DFT results

Formula; Space group; System; Theory; Remark; Total spin magnetic moment of the cell [Bohr magnetons]; Largest atomic spin magnetic moment [Bohr magnetons]
In₂Ga₄PAs₅; P3m1, #156; germanium-on-indium substitution (Ge_In) (next to 1 As and 3 P), substituted fraction x = 1/8; r2SCAN+rVV10; doubtful; 0.361; 0.048
Ti₂Ru₃Sb₂; R3m, #160; neutral antisite titanium on the ruthenium sublattice (Ti_Ru) (site 2 of 3), 28 atoms/cell; r²SCAN; doubtful: the moment doesn't fit the electron count, so bands are partly filled on this k-mesh; 3.441; 1.201
scheelite-type YVO₄; -; neutral vacant vanadium site (Va_V), 24 atoms/cell; OFR2; -; 5; 0.887
LiTi₃O₆; R3, #146; neutral vacant titanium site (Va_Ti) (site 3 of 3), 40 atoms/cell; HSE06; -; 0.000; 0.000